tetragonal Li2PtAu5 (space group I4/mmm) | r2SCAN meta-GGA | mean atoms-in-molecules (AIM) basin volume for Li: 3.3 Å3 | mean atoms-in-molecules (AIM) basin volume for Pt: 20.6 Å3 | mean atoms-in-molecules (AIM) basin volume for Au: 20.0 Å3
Cs2VOF5 (space group I4mm) | r2SCAN meta-GGA | mean atoms-in-molecules (AIM) basin volume for Cs: 35.0 Å3 | mean atoms-in-molecules (AIM) basin volume for V: 6.0 Å3 | mean atoms-in-molecules (AIM) basin volume for O: 16.5 Å3 | mean atoms-in-molecules (AIM) basin volume for F: 15.9 Å3
orthorhombic TiV2Ga3 (space group Cmmm) | r2SCAN meta-GGA | mean atoms-in-molecules (AIM) basin volume for Ti: 11.2 Å3 | mean atoms-in-molecules (AIM) basin volume for V: 12.4 Å3 | mean atoms-in-molecules (AIM) basin volume for Ga: 17.4 Å3
tetragonal Hf2FePdCu2Al2 (space group P-4m2) | r2SCAN meta-GGA | mean atoms-in-molecules (AIM) basin volume for Hf: 13.5 Å3 | mean atoms-in-molecules (AIM) basin volume for Fe: 17.9 Å3 | mean atoms-in-molecules (AIM) basin volume for Pd: 22.0 Å3 | mean atoms-in-molecules (AIM) basin volume for Cu: 16.2 Å3 | mean atoms-in-molecules (AIM) basin volume for Al: 10.4 Å3
trigonal LiPdGa (space group P-3m1) | r2SCAN meta-GGA | mean atoms-in-molecules (AIM) basin volume for Li: 3.3 Å3 | mean atoms-in-molecules (AIM) basin volume for Pd: 22.3 Å3 | mean atoms-in-molecules (AIM) basin volume for Ga: 16.4 Å3
rhombohedral Tl2ZnSnF6 (space group R-3) | r2SCAN meta-GGA | mean atoms-in-molecules (AIM) basin volume for Tl: 27.6 Å3 | mean atoms-in-molecules (AIM) basin volume for Zn: 8.5 Å3 | mean atoms-in-molecules (AIM) basin volume for Sn: 18.0 Å3 | mean atoms-in-molecules (AIM) basin volume for F: 14.2 Å3
orthorhombic CoNi14Ga (space group Amm2) | r2SCAN meta-GGA | mean atoms-in-molecules (AIM) basin volume for Co: 10.5 Å3 | mean atoms-in-molecules (AIM) basin volume for Ni: 10.7 Å3 | mean atoms-in-molecules (AIM) basin volume for Ga: 10.7 Å3
orthorhombic Rb2KCuO2 (space group Pnnm) | r2SCAN meta-GGA | mean atoms-in-molecules (AIM) basin volume for Rb: 27.0 Å3 | mean atoms-in-molecules (AIM) basin volume for K: 21.4 Å3 | mean atoms-in-molecules (AIM) basin volume for Cu: 24.5 Å3 | mean atoms-in-molecules (AIM) basin volume for O: 18.3 Å3
monoclinic Tl4OSe (space group P21/m) | r²SCAN+rVV10 | mean atoms-in-molecules (AIM) basin volume for Tl: 31.3 Å3 | mean atoms-in-molecules (AIM) basin volume for O: 14.9 Å3 | mean atoms-in-molecules (AIM) basin volume for Se: 31.6 Å3
rhombohedral Mg2MnPd4Sb (space group R-3m) | r2SCAN meta-GGA | mean atoms-in-molecules (AIM) basin volume for Mg: 5.5 Å3 | mean atoms-in-molecules (AIM) basin volume for Mn: 12.5 Å3 | mean atoms-in-molecules (AIM) basin volume for Pd: 21.4 Å3 | mean atoms-in-molecules (AIM) basin volume for Sb: 20.8 Å3
cubic Ca4Bi3 (space group I-43d) | r²SCAN+rVV10 | mean atoms-in-molecules (AIM) basin volume for Ca: 15.8 Å3 | mean atoms-in-molecules (AIM) basin volume for Bi: 52.5 Å3
orthorhombic Gd2FeSbO7 (space group Imma) | r²SCAN+U | mean atoms-in-molecules (AIM) basin volume for Gd: 14.3 Å3 | mean atoms-in-molecules (AIM) basin volume for Fe: 7.9 Å3 | mean atoms-in-molecules (AIM) basin volume for Sb: 9.0 Å3 | mean atoms-in-molecules (AIM) basin volume for O: 13.2 Å3
cubic WMn5 (space group F-43m) | r2SCAN meta-GGA | mean atoms-in-molecules (AIM) basin volume for W: 17.9 Å3 | mean atoms-in-molecules (AIM) basin volume for Mn: 11.8 Å3
rhombohedral CuVS2 (space group R3m) | r2SCAN meta-GGA | mean atoms-in-molecules (AIM) basin volume for Cu: 12.9 Å3 | mean atoms-in-molecules (AIM) basin volume for V: 9.8 Å3 | mean atoms-in-molecules (AIM) basin volume for S: 19.4 Å3
monoclinic K2SrCd2S4 (space group C2/m) | r²SCAN+rVV10 | mean atoms-in-molecules (AIM) basin volume for K: 22.5 Å3 | mean atoms-in-molecules (AIM) basin volume for Sr: 18.3 Å3 | mean atoms-in-molecules (AIM) basin volume for Cd: 19.5 Å3 | mean atoms-in-molecules (AIM) basin volume for S: 34.8 Å3
monoclinic Ti6RhPt5 (space group C2/m) | r2SCAN meta-GGA | mean atoms-in-molecules (AIM) basin volume for Ti: 9.8 Å3 | mean atoms-in-molecules (AIM) basin volume for Rh: 18.9 Å3 | mean atoms-in-molecules (AIM) basin volume for Pt: 21.1 Å3
cubic YPdAgIn (space group F-43m) | r2SCAN meta-GGA | mean atoms-in-molecules (AIM) basin volume for Y: 14.8 Å3 | mean atoms-in-molecules (AIM) basin volume for Pd: 23.1 Å3 | mean atoms-in-molecules (AIM) basin volume for Ag: 21.6 Å3 | mean atoms-in-molecules (AIM) basin volume for In: 21.0 Å3
tetragonal Fe2Ni5Cu (space group I4/mmm) | r2SCAN meta-GGA | mean atoms-in-molecules (AIM) basin volume for Fe: 10.3 Å3 | mean atoms-in-molecules (AIM) basin volume for Ni: 11.3 Å3 | mean atoms-in-molecules (AIM) basin volume for Cu: 10.9 Å3
FePd4Cu5 (space group P4/mmm) | r2SCAN meta-GGA | mean atoms-in-molecules (AIM) basin volume for Fe: 11.1 Å3 | mean atoms-in-molecules (AIM) basin volume for Pd: 15.7 Å3 | mean atoms-in-molecules (AIM) basin volume for Cu: 11.2 Å3
rhombohedral Rb3Tl3PbCl8 (space group R-3m) | r²SCAN+rVV10 | mean atoms-in-molecules (AIM) basin volume for Rb: 28.2 Å3 | mean atoms-in-molecules (AIM) basin volume for Tl: 33.0 Å3 | mean atoms-in-molecules (AIM) basin volume for Pb: 24.2 Å3 | mean atoms-in-molecules (AIM) basin volume for Cl: 35.3 Å3
hexagonal CeOBr2 (space group P63/mmc) | r²SCAN+rVV10 | mean atoms-in-molecules (AIM) basin volume for Ce: 16.6 Å3 | mean atoms-in-molecules (AIM) basin volume for O: 11.5 Å3 | mean atoms-in-molecules (AIM) basin volume for Br: 32.9 Å3
tetragonal Sc2Ni4Pd2B (space group P4/mmm) | r2SCAN meta-GGA | mean atoms-in-molecules (AIM) basin volume for Sc: 9.9 Å3 | mean atoms-in-molecules (AIM) basin volume for Ni: 13.3 Å3 | mean atoms-in-molecules (AIM) basin volume for Pd: 17.6 Å3 | mean atoms-in-molecules (AIM) basin volume for B: 7.5 Å3
monoclinic Rb2AuGaH6 (space group Cm) | r2SCAN meta-GGA | mean atoms-in-molecules (AIM) basin volume for Rb: 29.2 Å3 | mean atoms-in-molecules (AIM) basin volume for Au: 36.7 Å3 | mean atoms-in-molecules (AIM) basin volume for Ga: 16.7 Å3 | mean atoms-in-molecules (AIM) basin volume for H: 11.6 Å3
orthorhombic Ca2TaWN5 (space group Cmc21) | r2SCAN meta-GGA | mean atoms-in-molecules (AIM) basin volume for Ca: 12.0 Å3 | mean atoms-in-molecules (AIM) basin volume for Ta: 10.7 Å3 | mean atoms-in-molecules (AIM) basin volume for W: 10.9 Å3 | mean atoms-in-molecules (AIM) basin volume for N: 15.0 Å3